Cs2KLaF6 (Fm-3m): theory against experiment

Lattice constant a: calculated: HSE06 9.787 Å | measured: 9.65 Å (cubic elpasolite)